Calculations on one In atom on free-standing monolayer 1H-MoS2 with O substituting both S atoms of one column (where it lands, in a periodic sheet of 81 atoms) with r2SCAN+rVV10 (remark: the spin state depends on the k-mesh) yield a highest filled level relative to the vacuum (on the atom's side) of -4.21 eV and a lowest empty level relative to the vacuum (on the atom's side) of -4.12 eV.
Calculations on (Ca, Si)-codoped w-AlN with Ca on 16.7% and Si on 16.7% of cation sites ((0001) film at +2% biaxial strain, one quasi-random Al32Ca8Si8N48 cell, uniform polarization reversal through the layered hexagonal structure) with DFT (LDA) (remark: the same calculation in r2SCAN+rVV10 missed its lab check; real films switch at far lower fields) yield an intrinsic coercive field from the path's steepest slope (forward) of 31.4 MV/cm and an intrinsic coercive field from the path's steepest slope (backward) of 31.9 MV/cm.
With DFT-HSE06, we obtain for an O vacancy with added S near the interface of amorphous HfO2 on amorphous In2O3 (5.4 Å into the amorphous HfO2 from interface 1) (remark: one site in one model; a metastable level; the defect moves or rebonds away from this site; a nearby site is lower; a lower state of another sort isn't counted; includes a wider rearrangement of the stack; an unsure charge correction; its depth differs with its charge; this method missed its lab check) a transition level above valence band of amorphous In2O3 (+5/+4) of 1.05 eV.
With optB88-vdW//rev-vdW-DF2, we obtain for scission of surface-bound CH2CH(CH)O into surface-bound CH2CHO and CH on Pt(111) (remark: not checked against measurements) a reaction energy (each species adsorbed separately) of -1.21 eV.
With LAK with a full core hole on r2SCAN geometries, we obtain for an O atom (neighbours Zn at 1.89 Å (which has 4 O), In at 2.06 Å (5 O), In at 2.10 Å (5 O)) in low-density a-InGaZnO4 model with ρ = 4.75 g·cm⁻³ (defect-free, quenched sample 5, 1 eV broadening, energy scale calibrated to ZnO's measured peak) (remark: such values missed their lab check; a learned potential made the glass) an onset of the O K-edge absorption (where the cross-section reaches 0.25 Mb) of 531.32 eV, a centroid of the O K-edge absorption (over 528 to 548 eV) of 538.14 eV, a peak energy of the O K-edge absorption (1st of 4 peaks) of 533.3 eV, a peak energy of the O K-edge absorption (2nd of 4 peaks) of 536.2 eV, a peak energy of the O K-edge absorption (3rd of 4 peaks) of 538.5 eV and a peak energy of the O K-edge absorption (4th of 4 peaks) of 542.8 eV.
With DFT-PBEsol, we obtain for a manganese atom occupying a hafnium lattice site (Mn_Hf) in baddeleyite-type hafnium oxide (charge -2, 5 unpaired electrons) a distance from Mn to O (the 4th nearest O) of 2.22 Å, a stretching force constant between Mn and O (the 4th nearest O) of 0.9 eV/Å², a distance from Mn to O (the 5th nearest O) of 2.30 Å, a stretching force constant between Mn and O (the 5th nearest O) of -0.4 eV/Å², a distance from Mn to O (the 6th nearest O) of 2.33 Å and a stretching force constant between Mn and O (the 6th nearest O) of -0.2 eV/Å².
Calculations on a Zn atom (with a share of the trapped electrons; neighbours O at 1.99, 2.05 and 2.17 Å; nearest metal Zn at 2.42 Å; 4.03 Å from the defect) at interstitial H (charge -1; as a hydroxyl; nearest metals Zn at 2.5 Å, Zn at 2.5 Å, Zn at 3.3 Å, Zn at 3.4 Å and Zn at 3.6 Å) in amorphous oxide of Ga and Zn in the atomic ratio 1:5 with HSE06 on r2SCAN geometries (remark: such values missed their lab check; a learned potential made the glass; it may ionize in a larger cell; metals trap two of the electrons, and in HSE06 such forms are almost never as stable as charge +1) yield a quadrupole coupling C_Q of ⁶⁷Zn of -20.9 MHz and a field-gradient asymmetry η of 0.52.
With B3LYP-D4/C-PCM, we obtain for the third transition state in the aqueous cleavage of the Si-Ge bond of Si(GeH3)(OH)2-GeH3 (a cluster model of SiGe) by OH⁻ (2 further explicit waters, etchant at 1 mol/L, associative path; at this point: H transfer) a Si-Ge distance (bond to the leaving group) of 4.143 Å and a magnitude of the imaginary frequency of 1396 cm-1.
With transition-state theory with Eckart tunneling on PBE0-D3(BJ)//ωB97X-D3(BJ), we obtain for the gas-phase abstraction Ti(N(CH3)2)2Cl2 + H → Ti(CH3NCH2)(N(CH3)2)Cl2 + H2 (remark: not checked against measurements) a log10 of the rate constant in cm³ molecule⁻¹ s⁻¹ (100 °C, high-pressure limit) of -11.5, a log10 of the rate constant in cm³ molecule⁻¹ s⁻¹ (200 °C, high-pressure limit) of -11.3, a log10 of the rate constant in cm³ molecule⁻¹ s⁻¹ (300 °C, high-pressure limit) of -11.2 and a log10 of the rate constant in cm³ molecule⁻¹ s⁻¹ (400 °C, high-pressure limit) of -11.1.
With rev-vdW-DF2, we obtain for SiBrCH3_ad → CH3_ad + SiBr_ad on ZrSi2(021) (Si-term., c < a < b) (remark: this method missed its lab check) an activation barrier from the adsorbed reactant of 1.36 eV.
Calculations on the metal atom (of those within 4 Å) whose 1s level changes most at interstitial H (charge +1) in a-In–Ga–Zn–O with cation ratio In:Ga:Zn = 10:1:1 with DFT-r2SCAN (remark: such values missed their lab check, which had only other elements; a learned potential made the glass; some sites aren't minima in HSE06; some sites include a lasting rearrangement of the glass) yield a size of the quadrupole coupling C_Q of ¹¹⁵In (mean over 22 sites where that is In) of 183 MHz, a size of the quadrupole coupling C_Q of ¹¹⁵In (lowest of 22 sites where that is In) of 59 MHz, a size of the quadrupole coupling C_Q of ¹¹⁵In (highest of 22 sites where that is In) of 287 MHz, a scatter (1σ) of the size of the quadrupole coupling C_Q of ¹¹⁵In (over 22 sites where that is In) of 67 MHz, a size of the quadrupole coupling C_Q of ¹¹⁵In (mean over the 8 sites where it's bonded to 5 O) of 203 MHz and a size of the quadrupole coupling C_Q of ¹¹⁵In (mean over the 13 sites where it's bonded to 6 O) of 168 MHz.
Calculations on m-ZrO2 (space group P21/c) with substitutional Sc at 6.25% of cation sites and H at 3.12% of anion sites (stress-free, one quasi-random Zr30Sc2O62H2 cell) with DFT-r2SCAN (remark: not checked against measurements) yield a theoretical band gap (counting any defect levels) of 4.29 eV.
Calculations on Ru (space group P63/mmc) (in shear on (11-22) along [-1-123], other stresses relaxed) with DFT-r2SCAN yield a strain energy (at 1.4% shear strain) of 1.8 meV/atom, a strain energy (at 3.5% shear strain) of 11.4 meV/atom and a strain energy (at 7% shear strain) of 45.3 meV/atom.
Calculations on adsorbed CH2CCHC on the silicon-terminated (210) surface of HfSi (indexed with b < c < a) with rev-vdW-DF2 yield a shortest bond from adsorbate C to surface Si of 1.90 Å, a shortest bond from adsorbate C to surface Hf of 2.14 Å, a longest C-C bond length within the adsorbate of 1.45 Å and a C-H bond length within the adsorbate of 1.10 Å.
With r2SCAN on r2SCAN+rVV10 geometries, we obtain for a surface O atom (bonded to 2 Ga, and to Si of the adsorbate; level with the adsorbate-free surface's top heavy atom) beside reacted Si2H6 (split into H5Si2 (on O) and H (on Ga)) on bare β-Ga2O3(010) (coverage 0.73 per nm²) (remark: the surface is metastable, as it has a lower form; other products may be lower) a Bader charge of O (ground state) of -1.48 e and a Bader charge of O (with the core hole, counting its charge) of -0.89 e.
Calculations on a shorted thin-film capacitor of wurtzite-structured Ga0.67Sc0.33N(0001) with Al-terminated NiAl(001) as top and bottom electrodes (8 cation planes thick, ordered alloy with zigzag chains of the rarer cation, CsCl-type NiAl strained to fit the film, abrupt single-domain model, at the interface that the polarization points away from) with r2SCAN+rVV10 (remark: not checked against measurements) yield an areal density of contacts from the film's Sc to the electrode's Al of 9.4 per nm², a shortest length of contacts from the film's Sc to the electrode's Al of 2.93 Å and a mean length of contacts from the film's Sc to the electrode's Al of 3.11 Å.
With r2SCAN+rVV10, we obtain for an individual V atom on the (0001) surface of Zn a distance to the nearest Zn atom (at the easiest hop's saddle) of 2.57 Å, a height above the clean surface's outermost atom (at the easiest hop's saddle) of 1.94 Å, a Bader charge (at the easiest hop's saddle) of 0.45 e and a magnitude of its Hirshfeld spin moment (at the easiest hop's saddle) of 3.82 μB.
Calculations on a magnesium–lanthanum defect pair (Mg_Hf–La_Hf) in ordered Hf0.5Zr0.5O2 (space group Pc) (polar orthorhombic phase, Hf and Zr in alternate (001) planes, charge -1) with DFT-r2SCAN (remark: such values missed their lab check, which had only other elements) yield an initial-state Zr 3d binding-energy shift from the perfect crystal (one atom 3.1 Å from the defect's centre) of -0.44 eV and an initial-state Zr 3d binding-energy shift from the perfect crystal (one atom 3.4 Å from the defect's centre) of -0.43 eV.
Calculations on vacancy-mediated migration of silver in ruthenium monosilicide (RuSi) (space group Pm-3m) (on Ru's site, paired with a vacancy of Ru) with optB86b-vdW on r2SCAN geometries (remark: not checked against measurements; an upper bound; activation energies built on it missed their lab check) yield a migration barrier (in all three dimensions) of 3.52 eV and a top of the highest hop in which the guest moves (above the lowest guest-vacancy pair) of 1.66 eV.
With r2SCAN+rVV10, we obtain for ZnEt2 adsorbed on bare InAs(110) (coverage 0.64 per nm², intact) (remark: this method missed its lab check) an adsorption energy (negative if bound) of -1.01 eV.
Calculations on an O atom (bonded to 1 In and 3 Zn; to 2 In and 2 Zn without the defect; 2.94 Å from the defect) at interstitial H (charge +1; as a hydroxyl; nearest metals Zn at 2.4 Å, Zn at 2.4 Å, Zn at 2.5 Å, In at 2.7 Å and Zn at 2.8 Å) in a-In–Ga–Zn–O with cation ratio In:Ga:Zn = 1:1:2 with HSE06 on r2SCAN geometries (remark: such values missed their lab check; a learned potential made the glass; includes a lasting rearrangement of the glass) yield a quadrupole coupling C_Q of ¹⁷O of 3.98 MHz.
Calculations on ruthenium at an interstitial site (Ru_i) in trigonal lithium niobate with DD-RSH-CAM (remark: a lower state may be missing; less sure for a partly filled d or f shell; the guest may have taken a host atom's site; this method missed its lab check) yield a transition level below conduction band (+1/0) of 0.51 eV.
With RPBE//rev-vdW-DF2, we obtain for the elementary step Al(acac)(CH3)2* → Al(CH3)2* + acac* on Mo(321) (acac: acetylacetonate) (remark: the top lies below the separated reactants or products) an activation barrier from the adsorbed reactant of 0.00 eV and an energy of the transition state relative to the gas-phase reactant of -1.45 eV.
Calculations on an ordered monolayer of the phosphonic acid C12H11O3P (R-PO(OH)2 → RPO3H* + ½ H2, R = biphenyl-4-yl) on bare Co(0001) (3.17 molecules per nm², 1 per cell) with optB88-vdW on rev-vdW-DF2 geometries (remark: not checked against measurements; noisy by about 0.05 eV) yield a work function of the uncoated surface of 5.23 eV.